With hybrid DFT (HSE06), we obtain for MnPtCu2 [I4/mmm] (+3% uniaxial strain along [110]) a N(E) within ~0.2 eV of E_F of 0.268 states/eV per atom, a spin polarization near E_F of -24.33 %, a largest atomic spin magnetic moment of 4.390 Bohr magnetons, a total energy per atom referenced to zero strain of 5.640 meV/atom and a uniaxial stress (+ tensile, − compressive) of 4.112 GPa.

Calculations on SrYAl4 [F-43m] with DFT (LDA) yield a N(E) within ~0.2 eV of E_F of 0.565 states/eV per atom, a Voigt–Reuss–Hill shear modulus of 51.44 GPa, a Hill Young's modulus E_H of 124.2 GPa, a second-order elastic constant C11 of 142.1 GPa, a second-order elastic constant C12 of 34.93 GPa and a second-order elastic constant C44 of 50.07 GPa.

With DFT (LDA), we obtain for VMoSi2 [Pmm2] a N(E) within ~0.2 eV of E_F of 0.677 states/eV per atom and a Fermi velocity averaged over the Fermi surface of 3.738 10⁵ m/s.

With HISS, we obtain for RuCo2Ni2 [R-3m] (+0.8% biaxial strain in the (0001) plane) a N(E) within ~0.2 eV of E_F of 0.414 states/eV per atom, a spin polarization near E_F of -40.30 % and a largest atomic spin magnetic moment of 1.863 Bohr magnetons.

Calculations on ZrNiCuSi2 [I-4m2] (+2.4% uniaxial strain along [100]) with DFT (LDA) yield a N(E) within ~0.2 eV of E_F of 0.284 states/eV per atom, a total energy per atom referenced to zero strain of 4.884 meV/atom and a uniaxial stress (+ tensile, − compressive) of 4.976 GPa.

Experiment gives unstrained TiN (Fm-3m) a plasma energy of 7 eV. With DFT (r2SCAN), we obtain for TiN (+1.5% biaxial strain in the (001) plane) a N(E) within ~0.2 eV of E_F of 0.420 states/eV per atom, a Fermi velocity averaged over the Fermi surface of 7.079 10⁵ m/s, an intraband plasma frequency ω_p (isotropic average) of 7.689 eV, an intraband plasma energy for polarisation parallel to the basal plane of 7.617 eV, a ħω_p,c of 7.832 eV and a ρ × λ (directional average) of 6.126 10⁻¹⁶ Ω m².

In experiments on VPt3 (phase not stated), the ordered moment is 1 μB (for V, 1.7 K, atomically ordered). With DFT-PBEsol, we obtain for TiAl3-type VPt3 a N(E) within ~0.2 eV of E_F of 0.934 states/eV per atom, a Fermi velocity averaged over the Fermi surface of 3.069 10⁵ m/s, a spin polarization near E_F of 26.02 % and a largest atomic spin magnetic moment of 0.504 Bohr magnetons.

Calculations on SrPdAs [P63/mmc] with DFT (r2SCAN) yield a N(E) within ~0.2 eV of E_F of 0.646 states/eV per atom.

With DFT (r2SCAN), we obtain for TiRuNiAl [P4mm] a N(E) within ~0.2 eV of E_F of 0.333 states/eV per atom, a Fermi velocity averaged over the Fermi surface of 4.102 10⁵ m/s, a Voigt–Reuss–Hill shear modulus of 101.0 GPa, a Hill Young's modulus E_H of 259.4 GPa, a second-order elastic constant C11 of 329.8 GPa and a second-order elastic constant C12 of 151.0 GPa.

With r2SCAN+rVV10, we obtain for Ti2As [P4/nmm] a N(E) within ~0.2 eV of E_F of 0.699 states/eV per atom.

With DFT (LDA), we obtain for CaMgCu [I4mm] (remark: doubtful) a N(E) within ~0.2 eV of E_F of 0.528 states/eV per atom.

With hybrid DFT (HSE06), we obtain for HfPdNi2Ge2 [P4mm] (+2% biaxial strain in the (001) plane) a N(E) within ~0.2 eV of E_F of 0.624 states/eV per atom.

With hybrid DFT (HSE06), we obtain for Ti2Rh [I4/mmm] (+0.5% biaxial strain in the (100) plane) a N(E) within ~0.2 eV of E_F of 0.331 states/eV per atom, a Fermi velocity averaged over the Fermi surface of 5.415 10⁵ m/s, a total energy per atom referenced to zero strain of 0.823 meV/atom and an average in-plane stress (σ_xx + σ_yy)/2 (tensile > 0) of 1.769 GPa.

With vdW-DF-C09, we obtain for Sc3Si5 [P-62m] a N(E) within ~0.2 eV of E_F of 0.393 states/eV per atom.

With DFT (r2SCAN), we obtain for Ti2VCu [P42/mmc] a N(E) within ~0.2 eV of E_F of 0.834 states/eV per atom.

Calculations on MnIrPtAl [F-43m] with DFT (LDA) yield a N(E) within ~0.2 eV of E_F of 0.562 states/eV per atom, a Fermi velocity averaged over the Fermi surface of 3.861 10⁵ m/s, a spin polarization near E_F of -34.87 % and a largest atomic spin magnetic moment of 3.631 Bohr magnetons.